rhombohedral ordered GeS0.2Se0.6Te0.2 (space group R3m)
functional: r²SCAN
volume: 24 Å³ per atom

cubic LaInF6 (space group Fm-3m), -1% isotropic strain within the (001) plane
functional: WC
volume: 21 Å³ per atom

orthorhombic Rb2Cu2HfS4 (space group C222), ε_[001] = +1.5%, uniaxial
functional: HSEsol
volume: 24 Å³ per atom

orthorhombic ordered Hg0.75Zn0.25Se0.25Te0.75 (space group Pmm2)
functional: r2SCAN+SOC
volume: 32 Å³ per atom